With TM, we obtain for Cd4Hg2STe5 [P3m1] (+1% biaxial strain in the (0001) plane) (remark: doubtful: the gap is so narrow that the bands may be crossed or inverted) a theoretical direct gap Eg,dir of 0.022 eV.
Calculations on CHf2Si [Pmn21] with rev-vdW-DF2 yield a DOS within ~0.2 eV of EF of 0.432 states/eV per atom.